Within HSE, Pb4Cd2S3Se3 (space group C2/m, monoclinic) is found to have a lattice constant a of 7.285 Å, a lattice constant b of 12.51 Å, a lattice constant c of 7.288 Å, a density of 7.421 g/cm³, a mean distance to the nearest neighbour of 2.835 Å and a β of the conventional cell of 110.9 °.
ordered Zr0.5Ti0.5O2 (space group C2, monoclinic) ((001) biaxial strain, ε = -3%) was studied in GGA-PBEsol, where its volume equals 12.6 Å³ per atom.
Within PET-OMat-S (machine-learned potential), Mg2NbPd3 (space group P4/mmm, tetragonal) is found to have a volume of 16.2 Å³ per atom.
Within PET-OMat-S (machine-learned potential), Hf2MnAu (space group P4/mmm, tetragonal) is found to have a shear modulus (Hill average) of 46.87 GPa, a Young's modulus (Hill average) of 126.7 GPa, an elastic constant C11 of 226.3 GPa, an elastic constant C12 of 81.37 GPa, an elastic constant C13 of 117.6 GPa and an elastic constant C33 of 189.5 GPa.
Within MS1, Rb3AuBr2 (space group I4/mmm) is found to have a mean electron effective mass of 0.56 electron masses.
Within r²SCAN, BaIrGa2 (space group R-3m) is found to have a lattice constant a of 4.301 Å, a lattice constant c of 17.76 Å, a density of 8.211 g/cm³ and a mean distance to the nearest neighbour of 2.772 Å.
Within SevenNet-0 (machine-learned potential), ordered CdSe0.2Te0.8 (space group R-3m, rhombohedral) (remark: without LO-TO splitting) is found to have a highest zone-center phonon frequency of 131 cm⁻¹.
Co4HfGa3 (space group Im-3m, cubic) was studied in GGA-PBEsol, where its energy of mixing from CoGa and CoHf in the Pm-3m structure equals -12.50 meV/atom, its Poisson's ratio (Hill average) equals 0.347, its longitudinal speed of sound in a polycrystal equals 5.092 km/s, its transverse speed of sound in a polycrystal equals 2.464 km/s and its elastic Debye temperature equals 356.5 K.
Within PET-OMAD-S (machine-learned potential), ordered Ge0.5Si0.5O2 (space group Cmmm, orthorhombic) is found to have a mean lattice thermal conductivity at 300 K of 50.29 W/(m K) and a mean lattice thermal conductivity at 300 K with a single isotope of each element of 52.67 W/(m K).
Lu3AgO6 (space group P-1, triclinic) was studied in GGA-PBEsol, where its volume equals 12.6 Å³ per atom.
Within vdW-DF3-opt1, Ca3Mg2Cu2As4 (space group P-3m1, trigonal) is found to have a computed smallest direct gap of 0.620 eV.
Within PET-OMat-S (machine-learned potential), Y2S2Te (space group P-3m1, trigonal) is found to have a shear modulus (Hill average) of 21.75 GPa, a Young's modulus (Hill average) of 58.10 GPa, an elastic constant C11 of 84.95 GPa, an elastic constant C12 of 51.91 GPa, an elastic constant C13 of 43.19 GPa and an elastic constant C33 of 84.31 GPa.
Within DD-r2SCANH, Sr3OSe2 (space group P-3m1, trigonal) is found to have a computed smallest direct gap of 4.119 eV.
Within HISS, AgPS (space group Pnma) (at 4.5 GPa) is found to have a computed band gap of 1.21 eV.
RuAsP (space group Pmn21, orthorhombic) was studied in GGA-PBEsol, where its mean electron effective mass equals 0.68 electron masses.
Ba3PtAu2As3 (space group R32, rhombohedral) was studied in r²SCAN, where its lattice constant a equals 7.734 Å, its lattice constant c equals 14.15 Å, its density equals 8.332 g/cm³ and its mean distance to the nearest neighbour equals 2.843 Å.
Within r²SCAN, Ca2Cu3Sb (space group R-3m, rhombohedral) is found to have a formation energy of -0.26 eV per atom.
Within r²SCAN, Mo2TiSi3 (space group Amm2) is found to have a volume of 14.2 Å³ per atom.
ordered Zr0.25Ti0.75Te2 (space group R-3m, rhombohedral) was studied in OFR2 (remark: doubtful), where its density of states within about 0.4 eV of the Fermi level equals 0.424 states/eV per atom.
Within GGA-PBEsol, CuBS2 (space group I-42d, tetragonal) ((100) biaxial strain, ε = +2.25%) is found to have an energy relative to the unstrained cell of 7.814 meV/atom and a mean in-plane stress, positive in tension of 3.984 GPa.
TiNbAu (space group P-3m1, trigonal) was studied in vdW-DF-cx, where its density of states within about 0.2 eV of the Fermi level equals 0.748 states/eV per atom.
Within rSCAN, V2Pd (space group Fd-3m, cubic) is found to have a density of states within about 0.2 eV of the Fermi level of 1.049 states/eV per atom.
Within HSE, Sc2IrCu (space group Fm-3m, cubic) ((110) biaxial strain, ε = +0.8%) is found to have a density of states within about 0.2 eV of the Fermi level of 0.440 states/eV per atom, a mean Fermi velocity of 5.791 10⁵ m/s, an energy relative to the unstrained cell of 1.368 meV/atom and a mean in-plane stress, positive in tension of 1.585 GPa.
Within SevenNet-0 (machine-learned potential), MgBi2HfO6 (space group R3, rhombohedral) is found to have a volume of 13.8 Å³ per atom.
CoNi3 (space group R-3m, rhombohedral) ((0001) biaxial strain, ε = +2.4%) was studied in HISS (remark: doubtful: it relaxed to a cell whose proportions differ from the given one's by over 8%), where its computed band gap equals 0.00 eV.
Within SevenNet-0 (machine-learned potential), Cu2IrZn (space group P4/mmm, tetragonal) (remark: without LO-TO splitting) is found to have a highest zone-center phonon frequency of 227 cm⁻¹.
Within DFT-LDA, HfSn2GeO8 (space group Cmm2, orthorhombic) is found to have a formation energy of -2.44 eV per atom.
Within rVV10, C4O6 (space group P21/c, monoclinic) (under an applied pressure of 2 GPa) is found to have a lowest optical phonon at the zone centre (negative if imaginary) of -135.9 cm⁻¹.
TlNbO4 (space group Pnc2) was studied in HSE, where its computed smallest direct gap equals 3.440 eV.
Within GGA-PBEsol, Y3CuSnS7 (space group P63, hexagonal) is found to have a static dielectric constant of 16.6.
Within GGA-PBEsol, Y2MnRe3Al4C2 (space group Fmmm, orthorhombic) is found to have a longitudinal speed of sound in a polycrystal of 5.883 km/s, a transverse speed of sound in a polycrystal of 3.300 km/s and an elastic Debye temperature of 440.5 K.
Within GGA-PBEsol, Nb4B2SnGe (space group P-6m2, hexagonal) is found to have a volume of 15.3 Å³ per atom.